First-principles data

Compound & Case & Theory & Remark & Surface stress f_xx (x along the 5.04 Å cell edge, tensile > 0) [N/m] & in-plane surface stress normal to the 5.04 Å lattice vector (positive = tensile) [N/m] & Magnitude of the surface shear stress along the 5.04 Å cell edge [N/m] \\
\hline
unsupported 8-cation-layer HfO2 (112) slab cleaved from the tetragonal P42/nmc phase & 2 adsorbed H2O per face per 36 Å² surface unit cell, indices based on a 3.6 × 3.6 × 5.2 Å unit cell & r2SCAN+rVV10 & not checked against measurements; it may have no barrier to the lower form; only metastable & -1.57 & 2.05 & 0.03 \\